Compound; System; Functional; Remark; Result
HO2⁻ attack on the Ti-N bond of Ti(OH)3-NHTi(OH)3 in water, with the O-O bond of HO2⁻ kept intact (cluster model of an oxidised Ti nitride surface); pathway with the entering group first bound to the metal, at 1 M etchant with 3 more explicit waters; ωB97M-V/C-PCM//B3LYP-D4; "this method missed its lab check; includes the metal's uptake of water; the metal may hold too few waters; forms with a further bridge, which can be much lower, were left out"; "ΔG‡ of TS4 (Ti–N bond scission) measured from the separated reactants at 25 °C -111.7 kJ mol⁻¹; ΔG(separated reactants → product complex) at 25 °C -182.7 kJ mol⁻¹"
the reaction CH3CH2OH* → CH3CH2O* + H* on Mo(110) precovered with 2.7 CH2CHCH2 per nm²; 1.12 nm² cell; r2SCAN+rVV10//rev-vdW-DF2; the same calculation in rev-vdW-DF2 missed its lab check on clean surfaces' barriers; "reaction barrier measured from the adsorbed reactant 0.23 eV; transition-state energy relative to the separately adsorbed products 1.97 eV; transition-state energy relative to that on the clean surface, both referenced to the gas phase 0.26 eV"
phosphorus-substituted Al0.75Sc0.25N in the wurtzite structure at an anion-site concentration of 2.08%; fully relaxed, one Al36Sc12PN47 SQS, uniform switching through the layered hexagonal (P6_3/mmc) structure; HSE06 on r2SCAN+rVV10 geometries; -; computed band gap Eg (at the transition state) 2.7 eV
a shorted capacitor of wurtzite Al0.86B0.14N (0001) between W(111) electrodes; 8 cation planes thick, ordered alloy with zigzag chains of the rarer cation, bcc W strained to fit the film, abrupt single-domain model, planes counted from the interface that the polarization points away from; r2SCAN+rVV10; not checked against measurements; "average cation charge from Bader analysis in cation layer 1 2.36 e; average cation charge from Bader analysis in cation layer 2 2.37 e; average cation charge from Bader analysis in cation layer 3 2.36 e; average cation charge from Bader analysis in cation layer 4 2.36 e; average cation charge from Bader analysis in cation layer 5 2.36 e; average cation charge from Bader analysis in cation layer 6 2.36 e"